DFT results

Calculations on NiSiO3 (space group R-3, rhombohedral) (-2.25% [0001] uniaxial strain, lateral dimensions fixed) with r2SCAN meta-GGA yield a magnetic moment of 0.40 μB/atom.